Computed values

At the PET-MAD-S 1.6+D3(BJ) (machine-learned potential) level, FrCsNaSb in P-3m1 shows an elastic constant C44 of 9.83 GPa, a Poisson's ratio (Hill average) of 0.237, a longitudinal speed of sound in a polycrystal of 2.283 km/s, a transverse speed of sound in a polycrystal of 1.339 km/s and an elastic Debye temperature of 124.0 K. At the MACE-MPA-0 (machine-learned potential) level, SnNb₇ in I4/mmm shows an elastic constant C44 of 34.16 GPa, a Poisson's ratio (Hill average) of 0.398, a longitudinal speed of sound in a polycrystal of 5.161 km/s, a transverse speed of sound in a polycrystal of 2.123 km/s and an elastic Debye temperature of 270.4 K. According to MACE-MPA-0 (machine-learned potential), GaAs in P63/mmc (on the lattice of AlAs) has an elastic constant C44 of 38.49 GPa, a Poisson's ratio (Hill average) of 0.369, a longitudinal speed of sound in a polycrystal of 4.621 km/s, a transverse speed of sound in a polycrystal of 2.105 km/s and an elastic Debye temperature of 266.9 K. When unstrained GaAs (F-43m) is measured, the Poisson's ratio is 0.24, the longitudinal speed of sound is 5.24 km/s and the transverse speed of sound is 3.35 km/s (300 K). When unstrained GaAs (zincblende, F-43m) is measured, the Debye temperature is 344 K (300 K). According to PET-OMat-S (machine-learned potential), In₃Cu₄Pd in P3m1 has an elastic constant C44 of 13.18 GPa, a Poisson's ratio (Hill average) of 0.404, a longitudinal speed of sound in a polycrystal of 3.410 km/s, a transverse speed of sound in a polycrystal of 1.370 km/s and an elastic Debye temperature of 178.6 K. At the PET-OMat-S (machine-learned potential) level, PbRhSrBa in R3m shows an elastic constant C44 of 16.06 GPa and a Poisson's ratio (Hill average) of 0.372. At the PET-OMat-S (machine-learned potential) level, CdFe₈ in I4/mmm shows an elastic constant C44 of 88.08 GPa, a Poisson's ratio (Hill average) of 0.302, a longitudinal speed of sound in a polycrystal of 4.964 km/s, a transverse speed of sound in a polycrystal of 2.643 km/s and an elastic Debye temperature of 378.6 K. At the LDA level, TaOF₂ in P4/mmm shows an elastic constant C44 of 24.01 GPa. At the MACE-MPA-0+D3(BJ) (machine-learned potential) level, RbKCdO2 in I4mm shows an elastic constant C44 of 7.18 GPa, a Poisson's ratio (Hill average) of 0.320, a longitudinal speed of sound in a polycrystal of 3.431 km/s, a transverse speed of sound in a polycrystal of 1.767 km/s and an elastic Debye temperature of 206.1 K. At the MACE-MPA-0 (machine-learned potential) level, Ga₄HgP₄Te in R3m shows an elastic constant C44 of 20.75 GPa, a Poisson's ratio (Hill average) of 0.328, a longitudinal speed of sound in a polycrystal of 4.459 km/s, a transverse speed of sound in a polycrystal of 2.258 km/s and an elastic Debye temperature of 264.2 K. According to MACE-MPA-0 (machine-learned potential), SnCrCs₄Br₁₂ in R3̄m has an elastic constant C44 of 4.62 GPa, a Poisson's ratio (Hill average) of 0.253, a longitudinal speed of sound in a polycrystal of 1.892 km/s, a transverse speed of sound in a polycrystal of 1.088 km/s and an elastic Debye temperature of 106.5 K. At the MACE-MPA-0 (machine-learned potential) level, GaPt₂RhSc₄ in R3̄m shows an elastic constant C44 of 37.79 GPa, a Poisson's ratio (Hill average) of 0.336, a longitudinal speed of sound in a polycrystal of 4.467 km/s, a transverse speed of sound in a polycrystal of 2.218 km/s and an elastic Debye temperature of 283.4 K. At the PET-OMat-S (machine-learned potential) level, RuCoPbO6 in P312 shows an elastic constant C44 of 42.50 GPa, a Poisson's ratio (Hill average) of 0.241, a longitudinal speed of sound in a polycrystal of 4.479 km/s, a transverse speed of sound in a polycrystal of 2.616 km/s and an elastic Debye temperature of 371.9 K. According to r2SCAN, CuSbN₂ in I4̄2d has an elastic constant C44 of 57.21 GPa, a Poisson's ratio (Hill average) of 0.364, a longitudinal speed of sound in a polycrystal of 5.426 km/s, a transverse speed of sound in a polycrystal of 2.512 km/s and an elastic Debye temperature of 355.2 K. According to PET-OMat-S+D3(BJ) (machine-learned potential), Ti2Zr2S7Se in P3m1 has an elastic constant C44 of 16.32 GPa and a Poisson's ratio (Hill average) of 0.221. According to SevenNet-l3i5 (machine-learned potential), AgW₆Se₈ in R3̄ has an elastic constant C44 of 21.87 GPa, a Poisson's ratio (Hill average) of 0.357, a longitudinal speed of sound in a polycrystal of 2.701 km/s, a transverse speed of sound in a polycrystal of 1.273 km/s and an elastic Debye temperature of 153.0 K. At the PET-OMAD-S (machine-learned potential) level, MoV₂Si₅C₈ in R3m shows an elastic constant C44 of 67.23 GPa, a Poisson's ratio (Hill average) of 0.295, a longitudinal speed of sound in a polycrystal of 9.075 km/s, a transverse speed of sound in a polycrystal of 4.892 km/s and an elastic Debye temperature of 733.9 K.